Computed values

Formula; System; Method; Remark; C_Q (e²qQ/h) of ¹⁷O [MHz]; Quadrupolar asymmetry parameter ηQ
a-InGaZnO4 (low density, 5.53 g/cc); O atom (bonded to 1 In and 2 Ga at 1.85 to 2.26 Å), sample 6, generated by quenching, no defect introduced; r2SCAN; "such values missed their lab check; a learned potential made the glass"; 5.63; 0.38